Simulation summary

## Tl-2212 (Ba2CaCu2O8Tl2)
HSEsol results
spin moment of copper: 0.63 Bohr magnetons

## Sr2CuO2Br2 (I4/mmm)
LDA results
spin moment of copper: 0.00 Bohr magnetons

## CuHgO6Se2 (P21/c)
BLYP results
remark: it relaxed far from the starting structure
spin moment of copper: 0.57 Bohr magnetons

## As2CuO4 (P42/mbc)
B3LYP results
spin moment of copper: 0.73 Bohr magnetons